## hydroxylated monoclinic ZrO₂(-111) with 4.5 bridging OH nm⁻², H2O adsorbed on a full inhibitor layer of aniline (bound by aniline + OH* → C6H6N* + H2O; 2.3 per nm²), surface cell area 1.33 nm²
r2SCAN+rVV10 results
shortest distance from the molecule's O to the surface's Zr: 2.33 Å
shortest distance from the molecule's O to the surface's H: 2.11 Å
shortest distance from the molecule's H to the surface's O: 2.19 Å
net Bader charge of the adsorbed molecule: 0.01 e